DFT results

When an interstitial Y in phosphosilicate glass, one P to every eight Si (averaged over the lowest-energy site in each cell) is calculated with HSE06 on r²SCAN geometries (remark: not checked against measurements; the glass is a bond-switching model), the ε(+1/+3) − E$_{v}$ is 2.40 eV and the ε(0/+1) − E$_{v}$ is 5.38 eV.

When the band of the C-O stretch of CO bonded to Ru (the higher in wavenumber of 2 such; one mode per cell) at the reacting site after the step O-H* + RuCpEt(CO)2 → O-Ru(C5H5)(CO)2* + C2H6 on α-cristobalite SiO2(101) with 4.9 single silanols per nm² (1.6 nm² cell) is calculated with PBEsol (remark: the product may have lower forms), the mean bond length ⟨r⟩ of the stretching bonds is 1.155 Å.

When a single Pb atom adsorbed on monolayer 1T-SnS$_{2}$ is calculated with transition-state theory on HSE06//r²SCAN+rVV10 with r²SCAN+rVV10's prefactor (remark: the same calculation in r2SCAN+rVV10 missed its lab check on barriers; may depend on the cell and k-mesh), the single-path hopping rate in the most favorable direction at 25 °C is 1800 s⁻¹, the single-path hopping rate in the most favorable direction at 100 °C is 120000 s⁻¹, the single-path hopping rate in the most favorable direction at 250 °C is 1.6e+07 s⁻¹ and the single-path hopping rate in the most favorable direction at 400 °C is 2.3e+08 s⁻¹.

We ran r2SCAN on the Mg-vacancy pair (MgHf–VO) in monoclinic hafnia (3-fold Hf-coordinated O site, mean distance 2.08 Å, total magnetic moment 1 μB for q = -1 and 0 μB for q = -2, metastable configuration for q = -2) (remark: such barriers missed their lab check, and real ones can be far lower) and found that its classical electron-capture energy barrier from the crossing of the configuration-coordinate curves, initial charge -1 is 0.11 eV and its electron capture barrier from Marcus theory (initial charge state -1) is 0.11 eV.

When a single Ru adatom at an A step (with a square microfacet), with Mn in every third site of its edge, of Ru(0001) is calculated with transition-state theory on PBEsol (remark: the same calculation in r2SCAN+rVV10 missed its lab check on barriers; a lower route may have been missed; the added element's arrangement is assumed), the single-path rate of terrace migration by hopping at 25 °C is 0.86 s⁻¹, the single-path rate of terrace migration by hopping at 100 °C is 290 s⁻¹, the single-path rate of terrace migration by hopping at 250 °C is 230000 s⁻¹ and the single-path rate of terrace migration by hopping at 400 °C is 9e+06 s⁻¹.

We ran r²SCAN+rVV10//rev-vdW-DF2 on the reaction CH2C(CH2)N* → CH2CN* + CH2* on Al-terminated NiAl(100) (remark: the same calculation in rev-vdW-DF2 missed its lab check) and found that its activation barrier relative to the adsorbed reactant is 2.62 eV.

We ran HSE06 on the Be-Mg pair (BeGa–MgGa) in beta-gallium(III) oxide (most favourable atomic arrangement for each defect charge) (remark: the supercell may bias an open shell's anisotropy; not checked against measurements) and found that its ε(0/-1) − E$_{VBM}$ at ΔV/V = -1.5% (hydrostatic) is 1.383 eV, its ε(0/-1) − E$_{VBM}$ at ΔV/V = +1.5% (hydrostatic) is 1.494 eV, its defect level E(0/-1) − E$_{v}$, (001) biaxial strain of -2% is 1.430 eV, its defect level E(0/-1) − E$_{v}$, (001) biaxial strain of +2% is 1.380 eV, its Fermi level above E$_{V}$ at which the stable charge state changes between 0 and -1, at -1% strain under uniaxial stress along [100] is 1.482 eV and its Fermi level above E$_{V}$ at which the stable charge state changes between 0 and -1, at +1% strain under uniaxial stress along [100] is 1.396 eV.

We ran ωB97M-V//ωB97X-D3(BJ) on the reactant complex (RC) of the silylation RhCl₃(g) + Si₂Cl₆(g) → Rh(SiCl₃)Cl₂(g) + SiCl₄(g) (2S+1 = 1) (remark: not checked against measurements; a ground state's spin is unsure) and found that its 298 K enthalpy referenced to the isolated reactants is -75.7 kJ mol⁻¹.